Simulation summary

formula & case & method & remark & result \\
\hline
bare Mo(110) & reaction MoO2Cl2 → MoO2Cl* + Cl* at a full inhibitor layer of trimethoxy(phenyl)silane (bound by SiPh(OMe)3 → SiC9H13O3* + ½ H2; 1.3 per nm²), 1.54 nm² cell & optB88-vdW//r²SCAN+rVV10 & not checked against measurements & energy change of reaction from isolated reactants to adsorbed products -4.75 eV \\
splitting of CH$_{3}$C(C)C(CH)O* into co-products CH$_{3}$C(C)CO* and CH* on the (0001) face of ruthenium & - & rev-vdW-DF2 & not checked against measurements & ΔE of reaction with adsorbates at infinite separation -0.62 eV \\